Computed values

| Compound | Space group | System | Functional | Result |
|---|---|---|---|---|
| monoclinic magnesium mercury zinc telluride (Mg3Hg2ZnTe6) | Cm | - | MACE-MPA-0 (machine-learned potential) | shear modulus (Hill average) 14.18 GPa; Young's modulus (Hill average) 37.56 GPa; Poisson's ratio (Hill average) 0.325; longitudinal speed of sound in a polycrystal 3.239 km/s; transverse speed of sound in a polycrystal 1.650 km/s; elastic Debye temperature 168.8 K |
| hexagonal CaZnOS | P6_3mc | - | DFT-PBEsol | shear modulus (Hill average) 35.83 GPa; Young's modulus (Hill average) 93.15 GPa; elastic constant C11 136.8 GPa; elastic constant C12 58.97 GPa; elastic constant C13 51.59 GPa |
| MgHgPt3Si | R3m | - | PET-OMAD-S (machine-learned potential) | shear modulus (Hill average) 61.93 GPa; Young's modulus (Hill average) 165.6 GPa; elastic constant C11 268.4 GPa; elastic constant C12 125.4 GPa; elastic constant C13 106.9 GPa; elastic constant C33 303.9 GPa |
| trigonal lead iron chloride (PbFe2Cl6) | P-31m | - | MACE-MPA-0 (machine-learned potential) | shear modulus (Hill average) 13.64 GPa; Young's modulus (Hill average) 36.36 GPa; elastic constant C11 62.81 GPa; elastic constant C12 32.48 GPa; elastic constant C13 24.72 GPa; elastic constant C33 44.52 GPa |
| monoclinic gold cobalt sulfide (AuCoS2) | P2/c | - | optB88-vdW | shear modulus (Hill average) 38.96 GPa; Young's modulus (Hill average) 104.4 GPa; Poisson's ratio (Hill average) 0.340; longitudinal speed of sound in a polycrystal 4.544 km/s; transverse speed of sound in a polycrystal 2.237 km/s; elastic Debye temperature 290.5 K |
| triclinic CuCoCl3I | P1 | - | PET-OMat-S (machine-learned potential) | shear modulus (Hill average) 4.66 GPa; Young's modulus (Hill average) 11.15 GPa; Poisson's ratio (Hill average) 0.196; longitudinal speed of sound in a polycrystal 1.938 km/s; transverse speed of sound in a polycrystal 1.192 km/s; elastic Debye temperature 126.0 K |
| orthorhombic AgAlSTe | I2_12_12_1 | - | PET-OMat-S (machine-learned potential) | shear modulus (Hill average) 15.59 GPa; Young's modulus (Hill average) 41.81 GPa; Poisson's ratio (Hill average) 0.341; longitudinal speed of sound in a polycrystal 3.723 km/s; transverse speed of sound in a polycrystal 1.830 km/s; elastic Debye temperature 205.8 K |
| tetragonal Ti3Fe2Pd intermetallic | P4/mmm | - | EAM (force field) | shear modulus (Hill average) 38.84 GPa; Young's modulus (Hill average) 106.5 GPa; elastic constant C11 165.4 GPa; elastic constant C12 117.0 GPa; elastic constant C13 131.9 GPa; elastic constant C33 140.6 GPa |
| Li2GeSe3 | Cm | - | DFT (r2SCAN) | shear modulus (Hill average) 10.00 GPa; Young's modulus (Hill average) 26.23 GPa; Poisson's ratio (Hill average) 0.311; longitudinal speed of sound in a polycrystal 3.129 km/s; transverse speed of sound in a polycrystal 1.639 km/s |
| orthorhombic Li2HgGeS2Se2 | Fmm2 | - | DFT-PBEsol | shear modulus (Hill average) 15.27 GPa; Young's modulus (Hill average) 40.54 GPa; Poisson's ratio (Hill average) 0.327; longitudinal speed of sound in a polycrystal 3.553 km/s; transverse speed of sound in a polycrystal 1.801 km/s |
| tetragonal dysprosium platinum silicide (Dy2Pt5Si2) | P4/mmm | - | PET-OMat-S (machine-learned potential) | shear modulus (Hill average) 53.38 GPa; Young's modulus (Hill average) 143.7 GPa; elastic constant C11 203.9 GPa; elastic constant C12 102.6 GPa; elastic constant C13 142.7 GPa; elastic constant C33 246.2 GPa |
| hexagonal CoNiAg2 intermetallic | P-6m2 | - | EAM (force field) | shear modulus (Hill average) 40.61 GPa; Young's modulus (Hill average) 110.7 GPa; elastic constant C11 200.8 GPa; elastic constant C12 120.0 GPa; elastic constant C13 92.15 GPa; elastic constant C33 201.4 GPa |
| orthorhombic Hg3STe2 | Imm2 | with the lattice vectors of Cd3STe2 | PET-OMAD-S (machine-learned potential) | shear modulus (Hill average) 12.27 GPa; Young's modulus (Hill average) 33.94 GPa; Poisson's ratio (Hill average) 0.383; longitudinal speed of sound in a polycrystal 2.844 km/s; transverse speed of sound in a polycrystal 1.238 km/s; elastic Debye temperature 132.9 K |
| orthorhombic Ca2GeSe4 | Cmmm | - | DFT-PBEsol | shear modulus (Hill average) 22.60 GPa; Young's modulus (Hill average) 56.87 GPa; Poisson's ratio (Hill average) 0.258; longitudinal speed of sound in a polycrystal 4.113 km/s; transverse speed of sound in a polycrystal 2.348 km/s; elastic Debye temperature 258.6 K |
| MoCu3RuNi3 | Amm2 | - | SevenNet-0 (machine-learned potential) | shear modulus (Hill average) 54.08 GPa; Young's modulus (Hill average) 149.3 GPa; highest zone-centre vibration of the computed cell 292.1 cm⁻¹; energy relative to the Pmm2 order -8.920 meV/atom; Poisson's ratio (Hill average) 0.381; longitudinal speed of sound in a polycrystal 5.427 km/s |
| Y2AsSb | R-3m | - | SevenNet-l3i5 (machine-learned potential) | shear modulus (Hill average) 32.84 GPa; Young's modulus (Hill average) 84.79 GPa; elastic constant C11 106.9 GPa; elastic constant C12 39.02 GPa; elastic constant C13 54.74 GPa; elastic constant C33 97.78 GPa |